Calculated properties

HfSeTe [P2/m, no. 10], -2.4% uniaxial strain along [100]
functional: LDA+SOC
computed energy gap: 0.00 eV

CoTe [P63/mmc]
functional: GGA-PBE
density ρ: 8.876 g/cm³
mean NN distance: 2.613 angstrom
lattice parameter a: 3.904 angstrom
cell length c: 5.289 angstrom
Co-site bond length averaged over the 8 nearest neighbours: 2.621 angstrom
observed: density = 8.77 g/cm³ (B8), a = 3.89, c = 5.373 Å (B8_1)

LiScZn2O4 [Pmmm, no. 47], on the lattice of LiScMn2O4
functional: GGA-PBE
computed energy gap: 0.00 eV

In3GaTeSe3 [P3m1], +2% uniaxial strain along [11-20]
functional: MACE-MPA-0+D3(BJ) (machine-learned potential)
elastic strain energy: 1.987 meV per atom
stress along the uniaxial loading direction (positive for tension): 1.047 GPa

Ru4GeSi3 [R3], +1.5% uniaxial strain along [0001], other dimensions held
functional: GGA-PBE
mean NN distance: 2.415 angstrom
shortest Si–neighbor distance in the first coordination shell: 2.402 angstrom
maximum first-shell Si–neighbour separation r_max: 3.045 angstrom

Pt4Pd2Si3 [Amm2, no. 38], +3.38% shear strain between [010] and [100]
functional: AM05
N(E) within ~0.2 eV of EF: 0.230 states/eV per atom

HfGeO4 [Cmmm, no. 65]
functional: DFT-LDA
lowest ω_opt(Γ) (< 0 if imaginary): 106.4 cm^-1

MgZnSi2O6 [R3]
functional: rigid-ion Morse (force field)
incompressibility: 194 GPa

Ga3AlN2P2 [Cmm2], +1.2% biaxial strain in the (001) plane
functional: r2SCAN meta-GGA
remark: doubtful: so small a gap may close between the k-points
computed energy gap: 0.09 eV

Ga2Al2PAs3 [Amm2, no. 38]
functional: GGA-PBEsol
remark: doubtful
average electronic part of the relative permittivity: 10.90

antifluorite Li2Te [Fm-3m, no. 225]
functional: PET-OMat-S+D3(BJ) (machine-learned potential)
remark: without LO-TO splitting
highest optical phonon frequency at Γ: 321 cm^-1

Ni2Sn3O8 [C2, no. 5]
functional: PBE+U
formation enthalpy: -1.64 eV atom⁻¹

AgNiPdSn [P3m1, no. 156]
functional: PET-OMat-S (machine-learned potential)
formation enthalpy: 0.13 eV atom⁻¹

Tb6PdNi12Cd4 [Im-3m]
functional: GGA-PBE
lattice parameter a: 9.235 angstrom

In3PAs2 [C222, no. 21]
functional: GGA-PBEsol
ΔE vs. C2221 order: 1.197 meV per atom

YNbO4 [P21, no. 4], +0.75% uniaxial strain along [001]
functional: GGA-PBEsol
lattice parameter a: 5.157 angstrom
b lattice parameter: 5.170 angstrom
cell length c: 5.376 angstrom
density ρ: 5.753 g/cm³
mean NN distance: 2.014 angstrom
shortest Nb–neighbor distance in the first coordination shell: 1.914 angstrom
observed: unstrained YNbO4 (C2/c): density = 5.52 g/cm³

Hf2Zr2C3N [R-3m, no. 166]
functional: PET-MAD-S 1.6 (machine-learned potential)
second-order elastic constant C44: 166.8 GPa

Y3AlO6 [Cm, no. 8]
functional: GGA-PBEsol
avg. 1NN shell distance (Y site): 2.236 angstrom

CuAl2-type CrSb2 [I4/mcm, no. 140], spins ferromagnetic
functional: DFT-LDA
remark: doubtful: it includes the strain energy of another functional's geometry
formation enthalpy: 0.20 eV atom⁻¹

Sr2PbMoO6 [Fm-3m, no. 225], on the lattice of Sr2CaMoO6
functional: GGA-PBEsol
mean NN distance: 2.120 angstrom
Pb-site bond length averaged over the 6 nearest neighbours: 2.224 angstrom

CuPt-ordered InGaSb2
functional: RPBE
relative energy E_rel (reference: P3m1 structure): -11.86 meV per atom

Ba2ZrTiO6 [Fm-3m], +0.5% uniaxial strain along [110]
functional: PET-OMat-S+D3(BJ) (machine-learned potential)
lowest ω_opt(Γ) (< 0 if imaginary): 100.1 cm^-1

Ca3PSb [Pmm2, no. 25], -2.25% biaxial strain in the (010) plane, other dimensions held
functional: GGA-PBE
elastic strain energy: 7.362 meV per atom
avg. in-plane stress (+ = tension): -1.491 GPa

ZrHfO4 [P-4m2, no. 115], +2.4% uniaxial strain along [110]
functional: GGA-PBE
mean strain normal to the load axis: -0.429 %